First-principles data

## orthorhombic Zr2MoSi6 (C222, No. 21)
r²SCAN+rVV10 results
remark: doubtful: it includes the strain energy of another functional's geometry
enthalpy of formation: -0.48 eV per atom

## rhombohedral InAl4As4Sb (R3m, No. 160), lattice parameters set to InAl4P4Sb values
r2SCAN meta-GGA results
calculated Eg: 0.86 eV

## rhombohedral Ga2O3 (R-3, No. 148)
r2SCAN meta-GGA results
remark: doubtful: two programs disagree under PBEsol
birefringence (ne − no): -0.089

## monoclinic Rb2Te5 (C2/m, No. 12)
TPSSh results
calculated Eg^dir: 1.187 eV

## stannite Cu2CdSnS4, ε = +3.6% along [100], all other strain components zero
PET-MAD-S 1.6 (machine-learned potential) results
remark: without LO-TO splitting
maximum zone-center phonon frequency (no LO-TO splitting): 313 cm^-1

## SrTiSb (I4/mmm), +0.5% biaxial strain in the (110) plane
MACE-MPA-0 (machine-learned potential) results
mean atomic volume: 27.9 Å³/atom

## tetragonal BaSr2CaPd (P4/mmm, No. 123)
MS-PBEl results
enthalpy of formation: -0.25 eV per atom

## tetragonal Sc2Sn (I4/mmm, No. 139)
HSE06 hybrid DFT results
calculated Eg: 0.00 eV

## HfZr3C4 (Pm-3m)
r²SCAN+rVV10 results
density of states N(E) averaged over approximately EF ± 0.4 eV: 0.131 states/eV per atom

## HfW2N3 (R32)
DFT (PBEsol) results
wavenumber of the lowest-lying optical phonon at the Brillouin zone centre (negative if imaginary): 130.1 cm^-1
phonon-limited basal-plane resistivity at 300 K: 31.70 μΩ cm
c-axis electron-phonon resistivity at 300 K: 46.91 μΩ cm
dimensionless electron–phonon coupling λel-ph: 0.568
electronic mean free path ℓ at 300 K: 4.138 nm

## defect chalcopyrite ZnAl2Te4, lattice parameters set to CdAl2Te4 values
HSE06@PBE results
calculated Eg: 2.26 eV

## rhombohedral B2Al3P2As3 (R3m, No. 160)
HLE17 results
hole effective mass (harmonic mean over directions): 0.312 m_e